Calculations on a Ba(Si) center in 4H-SiC (P63mc) (4H polytype, quasi-cubic (k) Si site, charge -2, no free-carrier scattering, 1e20 defects/cm³, 300 K, relaxation-time approximation) with HSE06 (partly with r2SCAN force constants) + T-matrix and Boltzmann transport (remark: the same calculation in r2SCAN missed its lab check on dopants that give free carriers; the defect's scattering is probably a little low; from a small supercell, whose images affect the defect strongly) yield a phonon frequency (below which 50% of the heat is carried) of 4.9 THz and a phonon mean free path (below which 50% of the heat is carried) of 120 nm.